DFT results

Crystal  Case  Theory  Remark  Net spin on all the Mg atoms [electrons]  Net spin on all the Na atoms [electrons]  Net spin on all the O atoms [electrons]
MgO  sodium at the magnesium position (Na_Mg), charge state 0, total spin 1/2, point group approx. Cs  DD-PBE0 on HSE06 geometries  HSE06, which gave the structure, may spread the hole too far; its structure isn't quite that of the measured centre  -0.03  0.01  1.02